Calculated properties

- scheelite-type LuVO$_4$ (001) surface [No. 88]: r2SCAN meta-GGA H$_2$O adsorption energy (ΔE$_{ads}$) at a cationic metal or metalloid center -1.08 eV, NH$_3$ adsorption energy (ΔE$_{ads}$) at a cationic metal or metalloid center -1.14 eV, adsorption energy difference (H$_2$O minus NH$_3$) at a metal or metalloid cation site 0.05 eV
- Ba$_2$CrWO$_6$ (100) surface [No. 139], on: cation: r²SCAN+U (remark: with the H2O split) H$_2$O adsorption energy (ΔE$_{ads}$) at a cationic metal or metalloid center -1.75 eV, adsorption energy difference (CO minus H$_2$O) at a metal or metalloid cation site 0.75 eV
- Li$_2$Fe(SO$_4$)$_2$ (011) surface [No. 14]: r²SCAN+U H$_2$O adsorption energy (ΔE$_{ads}$) at a cationic metal or metalloid center -1.00 eV, CO adsorption energy (ΔE$_{ads}$) at a cationic metal or metalloid center -0.49 eV, adsorption energy difference (CO minus H$_2$O) at a metal or metalloid cation site 0.52 eV
- Na$_2$Ni$_3$O$_5$ (10-3) surface [No. 2]: r²SCAN+U H$_2$O adsorption energy (ΔE$_{ads}$) at a cationic metal or metalloid center -0.75 eV, NH$_3$ adsorption energy (ΔE$_{ads}$) at a cationic metal or metalloid center -0.83 eV, adsorption energy difference (H$_2$O minus NH$_3$) at a metal or metalloid cation site 0.08 eV
- rock-salt MnO (100) surface [No. 225]: r²SCAN+U H$_2$O adsorption energy (ΔE$_{ads}$) at a cationic metal or metalloid center -0.54 eV, CO adsorption energy (ΔE$_{ads}$) at a cationic metal or metalloid center -0.26 eV, adsorption energy difference (CO minus H$_2$O) at a metal or metalloid cation site 0.28 eV
- In3VO6 [Ia-3], (111) surface, on: cation: r²SCAN+U H$_2$O adsorption energy (ΔE$_{ads}$) at a cationic metal or metalloid center -1.00 eV
- Ca2Ta2O7 [P21/c], (10-2) surface: r2SCAN meta-GGA H$_2$O adsorption energy (ΔE$_{ads}$) at a cationic metal or metalloid center -1.31 eV, NH$_3$ adsorption energy (ΔE$_{ads}$) at a cationic metal or metalloid center -1.19 eV, adsorption energy difference (H$_2$O minus NH$_3$) at a metal or metalloid cation site -0.12 eV
- ferberite (FeWO$_4$) [No. 13], (010) slab: r²SCAN+U H$_2$O adsorption energy (ΔE$_{ads}$) at a cationic metal or metalloid center -0.88 eV, CO adsorption energy (ΔE$_{ads}$) at a cationic metal or metalloid center -0.48 eV, adsorption energy difference (CO minus H$_2$O) at a metal or metalloid cation site 0.40 eV